Within r²SCAN+rVV10, a bilayer of WSSe (S-W-Se from the bottom) on WSSe (Se-W-S from the bottom) in AbA BcB stacking (sites lettered from the bottom, anions in capitals, doped by two symmetric gates, carriers at 300 K, atoms held fixed, steps are vacuum above minus below, each extrapolated to the plane midway between the outermost atoms) (remark: this method missed its lab check) is found to have a potential step at an electron density of 3×10¹³ cm⁻² of -15.9 mV.
the AcBbA BcCaB structure of bilayer α-In₂Se₃ with octahedral sides out and tetrahedral sides in (bottom-up stacking notation, uppercase anions, clamped-ion calculation with symmetric dual-gate doping and 300 K carriers, vacuum potentials extrapolated to the plane halfway between the outermost atoms and taken as top minus bottom) was studied in rev-vdW-DF2 with spin-orbit coupling (remark: the same calculation in r2SCAN+rVV10 missed its lab check), where its potential step at an electron density of 3×10¹³ cm⁻² equals -19.4 mV.
bilayer GaSe (parallel, AbbA BccB stacking) (bottom-up stacking notation, uppercase anions, clamped-ion calculation with symmetric dual-gate doping and 300 K carriers, vacuum potentials extrapolated to the plane halfway between the outermost atoms and taken as top minus bottom) was studied in rev-vdW-DF2 with spin-orbit coupling (remark: the same calculation in r2SCAN+rVV10 missed its lab check), where its potential step at an electron density of 3×10¹³ cm⁻² equals -19.0 mV.
Within rev-vdW-DF2, a 3-layer stack of H-MoTe2 in AbA BcB CaC stacking (bottom-up stacking notation, uppercase anions, clamped-ion calculation with symmetric dual-gate doping and 300 K carriers, vacuum potentials extrapolated to the plane halfway between the outermost atoms and taken as top minus bottom) (remark: the same calculation in r2SCAN+rVV10 missed its lab check) is found to have a potential step at an electron density of 3×10¹³ cm⁻² of -46.4 mV.
an AP-stacked WSe₂/MoSe₂ vdW heterobilayer (bottom → top, AbA BaB) (sites lettered from the bottom, anions in capitals, strained to a common lattice, doped by two symmetric gates, carriers at 300 K, atoms held fixed, steps are vacuum above minus below, each extrapolated to the plane midway between the outermost atoms) was studied in r²SCAN+rVV10 (remark: this method missed its lab check), where its potential step at an electron density of 3×10¹³ cm⁻² equals -189.4 mV.
Within r²SCAN+rVV10, 4L MoSe₂ (AbA/BcB/CaC/AbA) (bottom-up stacking notation, uppercase anions, clamped-ion calculation with symmetric dual-gate doping and 300 K carriers, vacuum potentials extrapolated to the plane halfway between the outermost atoms and taken as top minus bottom) (remark: this method missed its lab check) is found to have a potential step at an electron density of 3×10¹³ cm⁻² of -21.6 mV.